Calculated properties

DFT-r2SCAN run on triclinic CdHg5S2Se4 (P1), +0.5% biaxial strain in the (001) plane finished: V/N = 28.3 A^3/atom
DFT-r2SCAN run on monoclinic Ti2TaMoNb2C6 (C2), -1.5% biaxial strain in the (001) plane finished: V/N = 10.5 A^3/atom
rVV10 run on tetragonal ordered HfTe0.75Se0.25 (I4mm) finished: V/N = 24.9 A^3/atom
HISS run on monoclinic ZrTiZnN (P2/m) finished: V/N = 14.6 A^3/atom
DFT-HSE06 run on MgAg2Al2 (C2/m) finished: V/N = 17.8 A^3/atom
WC run on tetragonal Ca3Hf2O7 (I4/mmm) finished: V/N = 13.7 A^3/atom
r2SCAN+D3(BJ)-ATM+SOC run on Rb4AuI2Cl (P2/m) finished: V/N = 43.5 A^3/atom
DFT-PBEsol run on PbTiF6 (Fm-3m) finished: V/N = 20.1 A^3/atom
DFT-PBEsol run on orthorhombic Al6As5Sb (C222), at 2 GPa finished: V/N = 23.3 A^3/atom
DFT-PBEsol run on monoclinic ordered Cs1.5Rb0.5AuP (Pm), +3% biaxial strain in the (001) plane finished: V/N = 33.3 A^3/atom
DFT-PBEsol run on orthorhombic TaW3Nb2 (Cmm2) finished: V/N = 16.5 A^3/atom
PET-OMat-S (machine-learned potential) run on orthorhombic K2PdCl3Br (Amm2) finished: V/N = 32.1 A^3/atom